Simulation summary

According to hybrid DFT (HSE06), FeCoPtAu₅ intermetallic (Pmm2, No. 25) has a density of electronic states g(E) within roughly 0.2 eV on either side of the Fermi level of 0.352 states/eV per atom, a spin polarization P close to the Fermi level of -36.32 % and a maximum atom-resolved spin moment of 3.432 μ_B. According to DFT (r2SCAN), vanadium iron carbide (V₂FeC₂) (Cmc2₁, No. 36) has a density of electronic states g(E) within roughly 0.2 eV on either side of the Fermi level of 0.595 states/eV per atom, a spin polarization P close to the Fermi level of -12.86 % and a maximum atom-resolved spin moment of 2.108 μ_B. According to WC, MgSnSe2 (P4/mmm) has a density of electronic states g(E) within roughly 0.2 eV on either side of the Fermi level of 0.073 states/eV per atom. According to DFT (r2SCAN), H₂V₂O₅ (C2/m, No. 12) (biaxially strained by -2.4% in the (001) plane) has a density of electronic states g(E) within roughly 0.2 eV on either side of the Fermi level of 0.217 states/eV per atom, a spin polarization P close to the Fermi level of 100 %, a maximum atom-resolved spin moment of 1.061 μ_B, a ΔE vs. the undeformed cell of 11.27 meV/atom and an average in-plane stress (tensile positive) of -7.785 GPa. At the DFT (r2SCAN) level, lanthanum nickel ruthenium germanide (LaNiRuGe₂) (P4/nmm, No. 129) shows a density of electronic states g(E) within roughly 0.2 eV on either side of the Fermi level of 0.520 states/eV per atom. At the WC level, iron boride (FeB) (P-6m2, No. 187) shows a density of electronic states g(E) within roughly 0.2 eV on either side of the Fermi level of 0.440 states/eV per atom and a ⟨v_F⟩ of 3.638 10⁵ m/s. At the hybrid DFT (HSE06) level, yttrium titanium tin nitride (Y₃TiSn₂N₂) (P3m1, No. 156) shows a density of electronic states g(E) within roughly 0.2 eV on either side of the Fermi level of 0.360 states/eV per atom. At the DFT (r2SCAN) level, MgLa2TaO6 (R-3) (remark: doubtful: a missing or small moment may come from starting with too little spin, or none) shows a density of electronic states g(E) within roughly 0.2 eV on either side of the Fermi level of 0.411 states/eV per atom. According to WC, titanium scandium oxide (TiScO₃) (Pm-3m, No. 221) has a density of electronic states g(E) within roughly 0.2 eV on either side of the Fermi level of 0.547 states/eV per atom. At the MS-PBEl level, Cu2GeSTe2 (Imm2) shows a density of electronic states g(E) within roughly 0.2 eV on either side of the Fermi level of 0.255 states/eV per atom. According to AM05, barium zinc silicide (BaZnSi) (P6₃/mmc, No. 194) (biaxially strained by -1.2% in the (10-10) plane) has a density of electronic states g(E) within roughly 0.2 eV on either side of the Fermi level of 0.293 states/eV per atom. According to SOGGA, V₄Pd₃Pt intermetallic (Fmm2, No. 42) has a density of electronic states g(E) within roughly 0.2 eV on either side of the Fermi level of 1.147 states/eV per atom. At the DFT (PBEsol) level, Pt₅Ag intermetallic (P4/mmm, No. 123) (biaxially strained by -0.8% in the (100) plane) shows a density of electronic states g(E) within roughly 0.2 eV on either side of the Fermi level of 1.403 states/eV per atom, a ΔE vs. the undeformed cell of 2.002 meV/atom and an average in-plane stress (tensile positive) of -2.715 GPa. According to DFT (r2SCAN), Zr₅MoCu₂ intermetallic (I4/mmm, No. 139) (lattice parameters set to Ti₅MoCu₂ values) has a density of electronic states g(E) within roughly 0.2 eV on either side of the Fermi level of 0.855 states/eV per atom. At the DFT-LDA level, lanthanum palladium silicide (LaPd₄Si) (Cmmm, No. 65) shows a density of electronic states g(E) within roughly 0.2 eV on either side of the Fermi level of 0.458 states/eV per atom. According to HISS, ReCoIn intermetallic (I4mm, No. 107) has a density of electronic states g(E) within roughly 0.2 eV on either side of the Fermi level of 0.312 states/eV per atom, a spin polarization P close to the Fermi level of -5.35 % and a maximum atom-resolved spin moment of 1.229 μ_B. At the DFT (PBEsol) level, Sc₄RuNi intermetallic (I422, No. 97) (P = 4 GPa) shows a density of electronic states g(E) within roughly 0.2 eV on either side of the Fermi level of 1.136 states/eV per atom, an arithmetic mean of the Voigt and Reuss shear moduli of 24.62 GPa, a Hill-averaged Young's modulus of 68.79 GPa, a c11 of 159.0 GPa, a c12 of 109.3 GPa and a c13 of 69.99 GPa. At the r2SCAN-L level, Au₇Cu intermetallic (Cmmm, No. 65) shows a density of electronic states g(E) within roughly 0.2 eV on either side of the Fermi level of 0.259 states/eV per atom. At the HSEsol level, cobalt nickel phosphide (CoNiP) (P4/nmm, No. 129) shows a density of electronic states g(E) within roughly 0.2 eV on either side of the Fermi level of 0.073 states/eV per atom. At the PBEsol+SOC level, MgTaCo₄Ga₂ intermetallic (P4/mmm, No. 123) (+2.25% axial strain in the [110] direction) shows a density of electronic states g(E) within roughly 0.2 eV on either side of the Fermi level of 0.644 states/eV per atom, a maximum atom-resolved spin moment of 0.282 μ_B and a maximum magnitude of the site-projected orbital moment of 0.015 μ_B. At the DFT (PBEsol) level, Ta₂Nb₄FeIr intermetallic (Pm, No. 6) (lattice parameters set to Ta₂V₄FeIr values) shows a density of electronic states g(E) within roughly 0.2 eV on either side of the Fermi level of 0.703 states/eV per atom. According to DFT (r2SCAN), Sn₄HgSeTe₄ (I4mm, No. 107) (strained +1.5% in shear between [110] and [001]) has a density of electronic states g(E) within roughly 0.2 eV on either side of the Fermi level of 0.256 states/eV per atom, a ΔE vs. the undeformed cell of -2.755 meV/atom and a σ_shear of -0.105 GPa. According to DFT-LDA, TaTi₂Se₄Te₂ (P3m1, No. 156) (biaxially strained by +2% in the (0001) plane, cell otherwise fixed) (remark: doubtful: the average over energy may be far from the value at the Fermi level itself, and can even change the other way) has a density of electronic states g(E) within roughly 0.2 eV on either side of the Fermi level of 0.921 states/eV per atom. At the DFT (PBEsol) level, TiIrCuIn intermetallic (F-43m, No. 216) (biaxially strained by +1.6% in the (111) plane, cell otherwise fixed) shows a density of electronic states g(E) within roughly 0.2 eV on either side of the Fermi level of 0.869 states/eV per atom, a ⟨v_F⟩ of 2.806 10⁵ m/s, a ΔE vs. the undeformed cell of 9.021 meV/atom and an average in-plane stress (tensile positive) of 5.867 GPa.